{"compound": "RbLaSe2", "space_group": "R-3m, No. 166", "system": "arsenic dopant on a selenium site (As_Se)", "method": "the study of a defect (r²SCAN, against HSE06's band edges, with one trapped carrier's self-interaction removed)", "defect formation energy at mid-gap under the most favorable growth conditions [eV]": 0.99, "energy of the luminescence band maximum [eV]": 1.10, "defect capture barrier Eb (classical) [eV]": 0.65}
{"compound": "K2Se2S", "space_group": "Cmc21, No. 36", "system": "hydrogen interstitial defect (H_i)", "method": "the study of a defect (r²SCAN+rVV10, against HSE06's band edges)", "defect formation energy at mid-gap under the most favorable growth conditions [eV]": 1.25}
{"compound": "Mg8Os3SiH18", "space_group": "Pm-3m, No. 221", "system": "lithium dopant on a magnesium site (Li_Mg)", "method": "the study of a defect (r²SCAN, against HSE06's band edges)", "defect formation energy at mid-gap under the most favorable growth conditions [eV]": 0.61}
{"compound": "NaMgAs", "space_group": "P4/nmm, No. 129", "system": "hydrogen interstitial defect (H_i)", "method": "the study of a defect (r²SCAN+rVV10, against HSE06's band edges)", "defect formation energy at mid-gap under the most favorable growth conditions [eV]": 1.66}
{"compound": "NaInSe2", "space_group": "R-3m, No. 166", "system": "arsenic dopant on a selenium site (As_Se)", "method": "the study of a defect (r²SCAN, against HSE06's band edges, with one trapped carrier's self-interaction removed)", "defect formation energy at mid-gap under the most favorable growth conditions [eV]": 1.29}
{"compound": "YScS3", "space_group": "Pnma, No. 62", "system": "phosphorus dopant on a sulfur site (P_S)", "method": "the study of a defect (r²SCAN+rVV10, against HSE06's band edges)", "defect formation energy at mid-gap under the most favorable growth conditions [eV]": 1.13}
{"compound": "spinel CaY2S4", "system": "hydrogen interstitial defect (H_i)", "method": "the study of a defect (r²SCAN, against HSE06's band edges)", "defect formation energy at mid-gap under the most favorable growth conditions [eV]": 1.06}